Simulation summary

Formula; Space group; System; Theory; Remark; Result
monoclinic RuGe2 (ruthenium germanide); C2/m; +0.5% uniaxial strain along [100]; PBEsol; without LO-TO splitting; top optical phonon 330 cm-1
rhombohedral AgZnSH; R-3m; on the lattice of NaZnSH; PBEsol; -; computed smallest direct gap 1.710 eV
Cs2Pb2I2Cl3Br; Amm2; +5.4% shear strain between [100] and [001]; HSE06; -; lowest optical phonon at the zone centre (negative if imaginary) 11.14 cm⁻¹
Ca2MgSi3; R-3m; -; PBEsol; -; bulk modulus 61 GPa
cubic Ba2AgAs (barium silver arsenide); Fm-3m; -; HSE06; -; computed band gap 0.5 eV
trigonal Cd3Zn5S5Se3; P3m1; -; PET-OMat-S+D3(BJ) (machine-learned potential); -; energy of formation -0.7 eV/atom
monoclinic IrRhPt10 intermetallic; C2/m; +4.5% biaxial strain in the (001) plane; PBEsol; without LO-TO splitting; top optical phonon 192 cm-1
cubic LiRuIn2 intermetallic; Fm-3m; -; r²SCAN; -; "density of states within about 0.2 eV of the Fermi level 0.476 states/eV per atom; mean Fermi velocity 6.742 10⁵ m/s; Drude plasma energy (mean over directions) 6.073 eV; resistivity times mean free path, ρλ (mean over directions) 9.945 10⁻¹⁶ Ω m²"